Calculated properties

According to HSE06 ΔSCF on r2SCAN+rVV10 geometries, an O atom (in C5H7O2; bonded to C, and to 2 La of the surface) of reacted acetylacetone (enol) (split into C5H7O2 (on La) and H (on O)) on hydroxylated hexagonal La2O3(0001), with 10.0 OH per nm² (coverage 0.83 per nm²) (remark: its lab check passed, but had no case like this; one of several forms of this termination; the surface is metastable, as it has a lower form; other products may be lower; a little less sure, as it converged slowly) has a BE(O 1s) relative to E$_{vac}$ of the surface prior to adsorption (single-line experimental calibration) of 535.27 eV.